{"compound": "In26AgAs26I", "space_group": "R3m", "method": "GGA-PBEsol", "shear modulus [GPa]": 25, "Young's modulus [GPa]": 64}
{"compound": "Ga3Ta2Ti4C4", "space_group": "P-6m2", "method": "r2SCAN meta-GGA", "shear modulus [GPa]": 99, "Young's modulus [GPa]": 248}
{"compound": "SnCaF6", "space_group": "P-31c", "method": "rev-vdW-DF2", "density [g/cm³]": 3.67, "energy above competing phases [meV/atom]": -85}
{"compound": "Sc30Si19", "space_group": "P-31m", "method": "r2SCAN meta-GGA", "formation energy [eV per atom]": -0.79}
{"compound": "CsTi2As2O", "space_group": "P4/mmm", "method": "r2SCAN meta-GGA", "density [g/cm³]": 4.86, "energy above competing phases [meV/atom]": 1, "cohesive energy [eV/atom]": 4.65, "states at Fermi level [per eV per atom]": 0.38}
{"compound": "Al2Rh(110) surface", "space_group": "I4/mmm", "method": "GGA-PBEsol", "work function [eV]": 4.62}
{"compound": "NiY4Te3(121) surface", "space_group": "P2/c", "method": "r2SCAN meta-GGA", "remark": "on (121), with the saddle 0.41 eV below the gas", "barrier to splitting gaseous NH3 in r2SCAN [eV]": 0.00}
{"compound": "AgTa2", "space_group": "C2/m", "method": "r2SCAN meta-GGA", "density [g/cm³]": 14.56, "energy above competing phases [meV/atom]": 37, "cohesive energy [eV/atom]": 6.23, "states at Fermi level [per eV per atom]": 0.88}
{"compound": "Hf27Te8Se10", "space_group": "I4mm", "system": "NSP calculation", "method": "r2SCAN+rVV10", "formation energy [eV per atom]": -0.91}
{"compound": "Ta2Cs3As4O12Cl", "space_group": "R-3m", "method": "r2SCAN meta-GGA", "bulk modulus [GPa]": 33}
{"compound": "ScHf7Au8In8", "space_group": "F-43m", "system": "(100) surface", "method": "r2SCAN meta-GGA", "surface energy [J/m²]": 1.73}
{"compound": "Co2TaScSb2", "space_group": "I-42d", "method": "r2SCAN meta-GGA", "bulk modulus [GPa]": 149}
{"compound": "ZnAl2Te4", "space_group": "I-4", "method": "HSE06 hybrid DFT", "volume [Å³ per atom]": 31.1}
{"compound": "Bi4SnPo7", "space_group": "P-3m1", "method": "HSE06 hybrid DFT", "remark": "without spin-orbit coupling", "theoretical band gap [eV]": 0.08}
{"compound": "BiIn32P31", "space_group": "P-43m", "method": "r2SCAN+rVV10", "theoretical band gap [eV]": 0.89}
{"compound": "CuBaSi(031) surface", "space_group": "Immm", "method": "r2SCAN meta-GGA", "surface energy [J/m²]": 0.64}